Calculated properties

crystal & space group & case & theory & remark & surface energy γ [J/m²] \\
\hline
calcium manganese arsenide (CaMn2As2) & P-3m1, #164 & (10-12)-oriented surface & r²SCAN & - & 0.98 \\
Al1 Na1 Se4 Si1 & I-4, #82 & (112)-oriented surface & r²SCAN & - & 0.46 \\
Be4 O7 Te1 & P63mc, #186 & (21-30)-oriented surface & r²SCAN & - & 1.82 \\
intermetallic MgNiGa & P4/nmm, #129 & (001)-oriented surface, no spin & PBEsol & - & 0.73 \\
magnesium titanium tin arsenide (Mg2TiSnAs4) & I-42m, #121 & (103)-oriented surface & r2SCAN+rVV10 & may be polar & 0.87 \\
Ba3 Br1 Ca4 Cl1 H12 & P-6, #174 & (21-31)-oriented surface & r²SCAN & - & 0.49 \\
beryllium tungstate & P63mc, #186 & (10-10)-oriented surface & r²SCAN & - & 0.36 \\
FeCo2B & Pnma & (122) surface & r²SCAN & - & 2.75 \\
thallium scandium sulfide (TlScS2) & R-3m, #166 & (0001)-oriented surface, another cut & r2SCAN+rVV10 & may be polar & 0.92 \\
barium yttrium telluride (Ba2Y3Te6) & C2/m, #12 & (131)-oriented surface & r2SCAN+rVV10 & - & 0.46 \\
lanthanum copper nitride (La2CuN3) & Immm, #71 & (114)-oriented surface, another cut & r2SCAN+rVV10 & - & 1.21 \\
lanthanum iridium oxide (La13Ir3O24) & R-3, #148 & (3-2-18)-oriented surface & r²SCAN & - & 1.06 \\
strontium cyanamide & I4/mcm, #140 & (112)-oriented surface & r²SCAN & - & 0.62 \\
Ca11 Ga2 Li2 Mg21 O36 & P3m1, #156 & (10-11)-oriented surface & r²SCAN & may be polar & 2.06 \\
Cu2 Ge1 Hg1 Se2 Te2 & C2, #5 & (001)-oriented surface & r2SCAN+rVV10 & - & 0.49 \\
cesium zinc gallium selenide (Cs7Zn12GaSe16) & P1, #1 & (111)-oriented surface & r2SCAN+rVV10 & - & 0.44 \\
B8 Ca23 Hg1 O24 Sb8 & P3m1, #156 & (0001)-oriented surface & r²SCAN & perhaps lowered by a distortion & 0.86 \\
CsBe4P3 & P4/mmm & (001) surface & r²SCAN & may be polar & 1.21 \\
intermetallic HfCuAu & P4/nmm, #129 & (110)-oriented surface & r²SCAN & - & 1.31 \\
strontium lanthanum aluminum oxide (SrLa7Al8O24) & Pm-3m, #221 & (01-12)-oriented surface & r²SCAN & - & 1.62 \\
lutetium scandium rhenium nitride (Lu2Sc4ReN8) & C2/m, #12 & (001)-oriented surface & r²SCAN & - & 1.13 \\
yttrium cobalt boride (YCo4B) & P6/mmm, #191 & (10-10)-oriented surface & r²SCAN & - & 2.14 \\
In2GaN3 & Cmc21 & (110) surface & r²SCAN & - & 1.63 \\
Ir4 K1 O24 Sr7 Ta4 & P-4, #81 & (110)-oriented surface & r²SCAN & - & 1.54 \\
tantalum molybdenum nitride (Ta6MoN7) & P-6, #174 & (11-20)-oriented surface & r²SCAN & - & 2.89 \\
LiLu2CuSe4 & P21/c & (010) surface & r²SCAN & perhaps lowered by a distortion & 0.43 \\
KDP & Fdd2, #43 & (111)-oriented surface & r²SCAN & - & 0.35 \\
2H-LiNbSe2 & - & (0001)-oriented surface & r2SCAN+rVV10 & may be polar & 1.22 \\
CuMgZn8S9I & Pmc21 & (010) surface & r2SCAN+rVV10 & - & 0.12 \\
NiCrO4 & Cmcm & (021) surface & r2SCAN+U & - & 0.72 \\
As4 B3 Ga1 & I-42m, #121 & (100)-oriented surface & r2SCAN+rVV10 & - & 1.31 \\
K2Sn2O3 & P42/nnm & (001) surface & r²SCAN & - & 0.54 \\